Simulation summary

## amorphous InGaZnO4 quenched at 270 K/ps, O atom (bonded to 1 In, 2 Ga and 1 Zn; to 1 In, 1 Ga and 1 Zn without the defect; 3.20 Å from the defect) at an O vacancy (charge 0; the missing O was bonded to 1 In, 1 Ga and 2 Zn; nearest metals Zn at 1.7 Å, Zn at 1.7 Å, Ga at 1.7 Å, In at 2.4 Å and In at 3.4 Å)
r²SCAN results
remark: such values missed their lab check; a learned potential made the glass; includes a lasting rearrangement of the glass
quadrupole coupling C_Q of ¹⁷O: 2.79 MHz
field-gradient asymmetry η: 0.61